First-principles data

| formula | symmetry | case | method | result |
|---|---|---|---|---|
| Ti₂IrPdSi₄ | Pm | +1.5% uniaxial strain along [010], other dimensions held | r2SCAN meta-GGA | ⟨d_NN⟩ 2.478 Å; shortest Ir nearest-neighbour distance 2.417 Å; maximum distance from Ir to its first-shell neighbors 2.649 Å |
| zirconium molybdate | P-3m1 | +1.5% biaxial strain in the (0001) plane, other dimensions held | PBE+D3(BJ) | ⟨d_NN⟩ 1.796 Å; shortest Zr nearest-neighbour distance 2.098 Å; maximum distance from Zr to its first-shell neighbors 2.098 Å |
| ordered Hg₀.₂₅Mg₀.₇₅S₀.₅Se₀.₅ | P3m1 | -3% biaxial strain in the (11-20) plane, other dimensions held | r2SCAN meta-GGA | ⟨d_NN⟩ 2.451 Å; shortest Hg nearest-neighbour distance 2.516 Å; maximum distance from Hg to its first-shell neighbors 2.618 Å |
| zirconium silicate | P2₁2₁2 | on the lattice of GeSiO4 | DFT (PBEsol) | ⟨d_NN⟩ 1.736 Å; mean distance d_avg of the 6 nearest atoms from the Zr site 1.988 Å |
| PtNi₂Al₃ | Fmm2 | +2.4% uniaxial strain along [100], other dimensions held | r2SCAN meta-GGA | ⟨d_NN⟩ 2.442 Å; shortest Al nearest-neighbour distance 2.434 Å; maximum distance from Al to its first-shell neighbors 2.478 Å |
| NaLiS2 | P63/mmc | +3% biaxial strain in the (0001) plane, other dimensions held | DFT (PBEsol) | ⟨d_NN⟩ 2.458 Å; shortest Li nearest-neighbour distance 2.679 Å; maximum distance from Li to its first-shell neighbors 2.679 Å |
| ordered Hg₀.₅Zn₀.₅S₀.₇₅Te₀.₂₅ | P3m1 | +2.25% shear strain between [1-100] and [0001] | DFT (PBE) | ⟨d_NN⟩ 2.497 Å; shortest Zn nearest-neighbour distance 2.367 Å; maximum distance from Zn to its first-shell neighbors 2.677 Å |
| ordered NbW₀.₅Mo₀.₅S₄ | Pmm2 | +2% biaxial strain in the (010) plane, other dimensions held | r²SCAN+D3(BJ) | ⟨d_NN⟩ 2.431 Å; shortest W nearest-neighbour distance 2.414 Å; maximum distance from W to its first-shell neighbors 2.436 Å |
| Co₂Ir₂NiCu₃ | P1 | +1.6% biaxial strain in the (001) plane, other dimensions held | DFT (PBE) | ⟨d_NN⟩ 2.526 Å; shortest Co nearest-neighbour distance 2.456 Å; maximum distance from Co to its first-shell neighbors 2.767 Å |
| ordered Hf₀.₂₅Zr₀.₇₅C | P-43m | on the lattice of HfSn3C4 | DFT (PBE) | ⟨d_NN⟩ 2.196 Å; mean distance d_avg of the 4 nearest atoms from the Zr site 2.203 Å |
| silver selenide | I4/mmm | on the lattice of Ag2Te | DFT (PBEsol) | ⟨d_NN⟩ 2.860 Å; mean distance d_avg of the 8 nearest atoms from the Se site 2.860 Å |
| HfPtSe₄ | P2/m | +2% biaxial strain in the (100) plane, other dimensions held | PBE+D3(BJ) | ⟨d_NN⟩ 2.584 Å; shortest Hf nearest-neighbour distance 2.667 Å; maximum distance from Hf to its first-shell neighbors 2.687 Å |
| rock-salt barium sulfide | Fm-3m | on the lattice of BaSe | DFT (PBEsol) | ⟨d_NN⟩ 3.290 Å; mean distance d_avg of the 6 nearest atoms from the S site 3.290 Å |
| CrTiCN | Pmmm | +2.4% biaxial strain in the (001) plane, other dimensions held | DFT (PBE) | ⟨d_NN⟩ 2.088 Å; shortest C nearest-neighbour distance 2.088 Å; maximum distance from C to its first-shell neighbors 2.175 Å |
| Ca₂H₂ClBr | P4mm | -3% biaxial strain in the (001) plane, other dimensions held | PBE+D3(BJ) | ⟨d_NN⟩ 2.453 Å; shortest H nearest-neighbour distance 2.231 Å; maximum distance from H to its first-shell neighbors 2.277 Å |
| germanium antimonide | Fm-3m | +3% biaxial strain in the (001) plane, other dimensions held | DFT (PBE) | ⟨d_NN⟩ 2.911 Å; shortest Ge nearest-neighbour distance 2.911 Å; maximum distance from Ge to its first-shell neighbors 2.998 Å |